DFT results

## YB6 (yttrium hexaboride) (Pm-3m, cubic), (110) slab, t_film = 8.6 Å
HSE06 results
density of states within about 0.2 eV of the Fermi level: 0.215 states/eV per atom

## Ti2TaSi6 (C222), (001) surface, 13.1 Å film
r2SCAN results
mean distance to the nearest neighbour: 2.566 Å
distance between the film's outermost nuclei: 10.97 Å
shortest distance between two atoms: 2.511 Å

## Hf2Pt2S3Se5, sheet
PBEsol results
remark: doubtful
ionization potential: 5.45 eV

## SrAg2Te2(001) (C2/c, monoclinic), t_film = 10.1 Å
r2SCAN results
theoretical band gap: 1.93 eV

## Co2AlSi2 (P-3m1, trigonal), substitutional arsenic on the silicon site, substituted fraction x = 1/18
HSE06 results
density of states within about 0.4 eV of the Fermi level: 0.218 states/eV per atom

## PbBrI(100) (Pnma, orthorhombic), t_film = 8.7 Å
HSEsol results
remark: doubtful: it includes the strain energy of another functional's geometry
surface energy: 0.10 J/m2

## Ga2AsSb(100) (Pmn21, orthorhombic), t_film = 6.2 Å
PBEsol results
ionization potential: 4.83 eV

## Cs2Li3Br5 (C2/m)
HSE06 results
volume: 31.9 Å³/atom